Calculated properties

crystal, space group, system, functional, result
Zr3Al, Pm-3m, "antisite disorder, long-range order parameter 0.74, where 1 is ordered and 0 random", PBEsol, smallest nearest-neighbour separation between aluminum atoms 2.90 Å; shortest Al–Zr distance 2.89 Å; smallest nearest-neighbour separation between zirconium atoms 2.92 Å
triniobium aluminide, "Pm-3n, #223", "vacancies created by randomly removing Nb atoms, 8% of Nb sites, equivalent to 6.2 per 100 total lattice sites", PBEsol, smallest nearest-neighbour separation between aluminum atoms 4.23 Å; shortest Al–Nb distance 2.72 Å; smallest nearest-neighbour separation between niobium atoms 2.50 Å